Q: What does r2SCAN give for CaLaNi2P2 (space group P-3m1, No. 164)?
A: The electric field gradient Vzz at Ca is -1.25 ×10²¹ V/m², the (Vxx − Vyy)/Vzz at the Ca site is 0.00, the size of the Ca NMR quadrupolar coupling CQ is 1.23 MHz, the position of the highest-frequency peak in the calcium NQR spectrum is 0.263 MHz, the electric field gradient Vzz at La is -7.60 ×10²¹ V/m² and the (Vxx − Vyy)/Vzz at the La site is 0.00.

Q: What does r2SCAN give for AlCuNi14 (space group Amm2, No. 38)?
A: The electric field gradient Vzz at Cu is 2.94 ×10²¹ V/m², the (Vxx − Vyy)/Vzz at the Cu site is 0.40, the size of the Cu NMR quadrupolar coupling CQ is 15.7 MHz, the position of the highest-frequency peak in the copper NQR spectrum is 8.03 MHz, the electric field gradient Vzz at Al is 0.52 ×10²¹ V/m² and the (Vxx − Vyy)/Vzz at the Al site is 0.09.